First-principles data

At the HISS level, the (100) facet of YNiGe₃ (Cmmm) (4.0 Å slab) shows an electron work function of 4.57 eV.